At the r2SCAN level, Y₂AgSn [Amm2] shows a reflectance (λ = 450 nm) of 39 %, a reflectance (λ = 550 nm) of 49 %, a reflectance (λ = 633 nm) of 51 % and a reflectance (λ = 650 nm) of 51 %.